compound  symmetry  case  theory  remark  result
ordered Ba₀.₅Sr₀.₅SeO₄  R3̄  -  SevenNet-0 (machine-learned potential)  -  formation energy -1.70 eV/atom
D019 MoCo₃  P6₃/mmc  Zr_Co, on 1 of 18 sublattice sites  DFT-r2SCAN  doubtful  substitution energy 1.28 eV
K2Al2SeSTe2  C2  -  PET-OMAD-S (machine-learned potential)  -  formation energy -0.92 eV/atom
BaV₃O₈  P2₁/m  -  DFT-PBEsol  -  largest spin moment on one atom 0.570 μB
Bi₂STeCl₂  P3m1  Br_Cl (site 1 of 2), on 1 of 8 sublattice sites  r2SCAN+D3(BJ)  -  lattice constant a 4.149 Å; lattice constant c 12.41 Å; mean distance from the doped site to its 3 nearest neighbours 3.065 Å; change in volume per atom 0.944 %
Mo₂Pd₁₀Cu₃Ag  Amm2  -  MACE-MPA-0 (machine-learned potential)  -  formation energy -0.07 eV/atom
Hf2Cr3Mn  R-3m  neutral Cr vacancy, 24-atom cell, from the pure elements  MACE-MPA-0 (machine-learned potential)  -  formation energy 2.71 eV
CaRh₆As₄  P6̄m2  Bi_As (9-fold site), on 1 of 12 sublattice sites  SG4  doubtful: it includes the strain energy of another functional's geometry  substitution energy 2.16 eV
Pt9LiAg2  P-3m1  -  MACE-MPA-0 (machine-learned potential)  -  formation energy -0.09 eV/atom
NiPO₄  I4₁md  -  SCAN0  -  net magnetic moment 0.17 μB/atom
Ni₅Ga₆  C2/m  neutral V_Ni (site 2 of 3), 33-atom simulation cell  DFT-r2SCAN  -  mean outward shift of the defect site's first shell of neighbours -0.037 Å; largest shift of a host atom 0.108 Å
SrIr2Si2  I4/mmm  -  DFT-r2SCAN  -  theoretical band gap 0.00 eV
CdSn₃Te₄  P4/mmm  -  DFT-PBEsol  -  elastic constant C33 110.6 GPa; elastic constant C44 13.04 GPa; Poisson's ratio (Hill average) 0.294; longitudinal speed of sound in a polycrystal 3.434 km/s; transverse speed of sound in a polycrystal 1.856 km/s; elastic Debye temperature 198.6 K
RbSnCl2I  P21/m  (110) surface, 9.2 Å film  DFT-HSE06  -  electron affinity 2.57 eV
RuIrO₄  Cmmm  -  SevenNet-l3i5 (machine-learned potential)  -  formation energy -0.90 eV/atom
Si₂CN₄  Aea2  Rh_Si, x_Rh = 25%  PBEsol+DMFT  -  largest lasting moment of a d shell in the paramagnet 0.520 μB; largest instantaneous moment of a d shell 1.343 μB
TiWO₃(100) surface  C2/m  thickness t = 10.4 Å  DFT-r2SCAN  -  mean distance to the nearest neighbour 1.974 Å; distance between the film's outermost nuclei 10.07 Å; shortest distance between two atoms 1.788 Å
Cu2SnS2Se  Cmc21  (110) surface, 11.6 Å film  DFT-HSE06  -  theoretical smallest direct gap 0.637 eV
BaPd₅  P6/mmm  K_Ba, on 1 of 6 sublattice sites  optB88-vdW  -  density of states within about 0.4 eV of the Fermi level 0.905 states/eV per atom
MnFe2PtNi12  I4/mmm  neutral Fe vacancy, 32-atom cell  DFT-r2SCAN  -  mean outward shift of the defect site's first shell of neighbours -0.025 Å; largest shift of a host atom 0.038 Å
Y2Cu2O5  C2/m  (010) surface, 7.8 Å film  DFT-HSE06  -  theoretical band gap 0.48 eV
ZnHfN₂(110) surface  I4̄2d  thickness t = 6.6 Å  DFT-PBEsol  -  electron affinity 2.77 eV
AgInSe₂  R3̄m  Zn_In, on 1 of 7 sublattice sites  DFT-r2SCAN  -  lattice constant a 3.943 Å; lattice constant c 19.75 Å; mean distance from the doped site to its 6 nearest neighbours 2.705 Å; change in volume per atom -1.799 %
ScBi₄SbTe₉  Cm  -  rVV10  -  theoretical band gap 0.64 eV
LaIrCoSi₂  I4̄m2  Mn_Co, on 1 of 5 sublattice sites  DFT-HSE06  doubtful: it includes the strain energy of another functional's geometry  substitution energy 1.74 eV
RbInPo(001) surface  Cmcm  thickness t = 13.8 Å  DFT-r2SCAN  -  surface energy 0.31 J/m2
Ba₂BiTaO₆  C2/m  Pd_Bi, on 1 of 4 sublattice sites  PBEsol+DMFT  -  largest lasting moment of a d shell in the paramagnet 0.785 μB; largest instantaneous moment of a d shell 1.213 μB
Ca₅VO₆  C2/m  neutral Vac_Ca (site 1 of 3), 36-atom simulation cell  DFT-r2SCAN  not the ground state  net spin moment of the cell 7 μB; largest spin moment on one atom 2.018 μB
Ca₂LaAg₂Ge₂  R3̄m  -  DFT-r2SCAN  -  volume 24.5 Å³/atom
TaOI₂  C2/m  atomically thin sheet, 1L  HSE06+D3  -  cleavage energy 0.18 J/m2
MgBe2N2  P-3m1  (10-11) surface, 6.8 Å film  r2SCAN+D3(BJ)-ATM  -  electron affinity 1.05 eV
cubic ReO₃  -  -  DFT (LDA)  -  density of states within about 0.4 eV of the Fermi level 0.210 states/eV per atom